1. wurtsalt ZnZrN2 (P3m1), (11-20) surface, 9.8 Å film: r²SCAN+rVV10 calculated minimum direct band gap 2.661 eV
2. AgBS₂, (001)-oriented slab, slab thickness of about 9 Å, indexed in the ordered cell, S atoms nearest the surface replaced with O: HSE12 calculated minimum direct band gap 3.397 eV